[DFT-r2SCAN] TiSi4C4Sn (Cm): Ti-site bond length averaged over the 4 nearest neighbours = 2.476 angstrom
[DFT-r2SCAN] Mg8TiSi3O16 (Pm): Ti-site bond length averaged over the 4 nearest neighbours = 1.809 angstrom
[DFT-r2SCAN] Cu4TiPbS4Se2 (Cm): Ti-site bond length averaged over the 4 nearest neighbours = 2.366 angstrom